formula; case; functional; remark; result
aqueous oxidation of the Si-Si bond of SiHF-Si on an edge of a ten-atom cage cut from silicon and capped with H, as on a (100) face (a cluster model of silicon) by peracetic acid; 3 extra explicit H2O, [etchant] = 1 M, multistep oxidation pathway; PBE0-D3(BJ)/SMD//B3LYP-D4; "this method missed its lab check; the change with temperature is unreliable; a structure keeps a stray imaginary mode"; common logarithm of the transition-state theory (TST) rate per bond per second in 1 molar etchant at 80 °C 2.3
substitutional N on the O site in amorphous In-Zn-O (In:Zn = 1:3); charge +1, as N bonded to an O, with O bonded to Zn at 1.97 Å, Zn at 2.01 Å, and N bonded to Zn at 1.91 Å, Zn at 1.96 Å, In at 2.18 Å; r2SCAN meta-GGA; a learned potential made the glass; "d_O-N 1.487 Å; highest defect-mode frequency in the harmonic, fixed-host approximation 828 1/cm; QTAIM charge of that O atom -0.87 e; QTAIM charge of that N atom -0.85 e"